ordered NiGe0.5Si0.5 (Pmm2), neutral H at an interstitial site, 32-atom simulation cell | PW91 | mean density of states in a window of roughly ±0.4 eV centred on EF 0.451 states/eV per atom
intermetallic HfNb2 (P-3m1) | r2SCAN meta-GGA | mean density of states in a window of roughly ±0.4 eV centred on EF 1.383 states/eV per atom
tantalum niobium nitride TaNb5N6 (P-6m2), Ti dopant on a Nb site (site 2 of 3), x_Ti = 20% | MS2 | mean density of states in a window of roughly ±0.4 eV centred on EF 0.302 states/eV per atom
gallium tin germanide GaSn7Ge8 (P-4m2), dopants on mutually distant sites | r2SCAN meta-GGA (remark: doubtful) | mean density of states in a window of roughly ±0.4 eV centred on EF 0.182 states/eV per atom
NbWS3Te (P3m1), neutral W-on-Nb antisite, 24-atom cell | rev-vdW-DF2 (remark: doubtful) | mean density of states in a window of roughly ±0.4 eV centred on EF 0.421 states/eV per atom
tantalum niobium nitride TaNb2N3 (P-6m2), neutral N monovacancy (next to 3 Nb and 3 Ta), 24-atom simulation cell | DFT (PBE) | mean density of states in a window of roughly ±0.4 eV centred on EF 0.276 states/eV per atom
strontium ruthenium oxide SrRuO3 (Cmcm), neutral H at an interstitial site, 30-atom simulation cell | optB88-vdW | mean density of states in a window of roughly ±0.4 eV centred on EF 0.631 states/eV per atom
intermetallic Nb2CuAl (Pmmm), Zn dopant on a Cu site, 25% Zn-doped, +1% (001) epitaxial strain ({100} in tetragonal indexing) | r2SCAN meta-GGA | mean density of states in a window of roughly ±0.4 eV centred on EF 0.546 states/eV per atom
cobalt nickel silicide CoNiSi4 (P4/mmm) | DFT (PBEsol) | mean density of states in a window of roughly ±0.4 eV centred on EF 0.185 states/eV per atom
B2 AlIr (Pm-3m) | PW91 (remark: doubtful) | mean density of states in a window of roughly ±0.4 eV centred on EF 0.270 states/eV per atom
WTaGeSi3 (P4mm) | DFT-LDA | mean density of states in a window of roughly ±0.4 eV centred on EF 0.239 states/eV per atom
tantalum vanadium boride TaV2B6 (R-3m) | DFT (PBE) | mean density of states in a window of roughly ±0.4 eV centred on EF 0.438 states/eV per atom | isotropic shear modulus μ (Hill approximation) 222.3 GPa | Hill-averaged Young's modulus 530.0 GPa | maximum zone-centre phonon frequency ω_max of the modelled cell 905.4 cm⁻¹ | mixing energy relative to VB2 and TaB2 in the P6/mmm structure 17.13 meV atom⁻¹ | Voigt-Reuss-Hill Poisson ratio ν_VRH 0.192
δ-WN (P-6m2) | r2SCAN meta-GGA | mean density of states in a window of roughly ±0.4 eV centred on EF 0.499 states/eV per atom
tungsten molybdenum carbide WMo2C3 (P-6m2), neutral N at an interstitial site, 24-atom simulation cell | DFT (PBEsol) | mean density of states in a window of roughly ±0.4 eV centred on EF 0.183 states/eV per atom
La9Pd4Pt2 (P1) | DFT (PBE) | mean density of states in a window of roughly ±0.4 eV centred on EF 1.050 states/eV per atom
Ta2NbSi6 (C222), Zr substituting for Nb, 1 in 4 | r2SCAN meta-GGA | mean density of states in a window of roughly ±0.4 eV centred on EF 0.283 states/eV per atom
TaSiC2 (P3m1) | r2SCAN meta-GGA (remark: doubtful: the average over energy may be far from the value at the Fermi level itself, and can even change the other way) | mean density of states in a window of roughly ±0.4 eV centred on EF 0.216 states/eV per atom
tungsten niobium vanadium oxide WNbV2O8 (Pmmm) | DFT (PBEsol) | mean density of states in a window of roughly ±0.4 eV centred on EF 0.506 states/eV per atom | spin polarization ratio near the Fermi energy 55.18 % | maximum site-projected spin moment 1.395 μ_B
intermetallic TaCuAl10 (P-1), neutral Al monovacancy (next to 9 Al and 3 Cu), 36-atom simulation cell | DFT (PBEsol) | mean density of states in a window of roughly ±0.4 eV centred on EF 0.396 states/eV per atom
SnGe (P63mc), neutral Ge vacancy, 36-atom cell | DFT (PBEsol) | mean density of states in a window of roughly ±0.4 eV centred on EF 0.196 states/eV per atom
intermetallic NbMoCo4 (F-43m), Sc dopant on a Nb site, 1 out of 4 | vdW-DF-cx | mean density of states in a window of roughly ±0.4 eV centred on EF 1.624 states/eV per atom | spin polarization ratio near the Fermi energy -0.40 % | M_tot per cell 0.337 μ_B | maximum site-projected spin moment 0.023 μ_B
Hf4CN2 (I-4m2) | DFT (PBE) | mean density of states in a window of roughly ±0.4 eV centred on EF 0.496 states/eV per atom
Ti3Co3GeSi2 (P31m), neutral Ge-on-Si antisite, 27-atom cell | DFT (PBE) | mean density of states in a window of roughly ±0.4 eV centred on EF 0.752 states/eV per atom | spin polarization ratio near the Fermi energy 0.52 % | maximum site-projected spin moment 0.034 μ_B
AlNb2C MAX phase (P63/mmc), B dopant on a C site, 1 out of 8 | DFT (PBEsol) | mean density of states in a window of roughly ±0.4 eV centred on EF 0.359 states/eV per atom
cobalt zirconium silicide Co2ZrSi2 (I4/mmm), neutral Si monovacancy, 25-atom simulation cell | DFT-LDA | mean density of states in a window of roughly ±0.4 eV centred on EF 0.734 states/eV per atom
intermetallic RhPt (P4/mmm) | DFT (PBE) | mean density of states in a window of roughly ±0.4 eV centred on EF 1.652 states/eV per atom
ordered Hf0.5Ti1.5N (Pmn21), C dopant on a N site (next to 2 Hf and 4 Ti), x_C = 25% | r2SCAN meta-GGA | mean density of states in a window of roughly ±0.4 eV centred on EF 0.493 states/eV per atom
Zr2CN (P4/nmm), neutral C interstitial, 32-atom cell | DFT (PBEsol) | mean density of states in a window of roughly ±0.4 eV centred on EF 0.244 states/eV per atom
intermetallic Cu3Al (P21/m), Zn dopant on an Al site, x_Zn = 25% | PBEsol+D3(BJ) | mean density of states in a window of roughly ±0.4 eV centred on EF 0.272 states/eV per atom
potassium lead phosphide KPbP (Imma) | r2SCAN meta-GGA (remark: doubtful) | mean density of states in a window of roughly ±0.4 eV centred on EF 0.233 states/eV per atom
Bi4P4TeS5 (P2/m) | DFT (PBEsol) | mean density of states in a window of roughly ±0.4 eV centred on EF 0.351 states/eV per atom
eta-Hf3N2 (R-3m) | optB88-vdW | mean density of states in a window of roughly ±0.4 eV centred on EF 0.366 states/eV per atom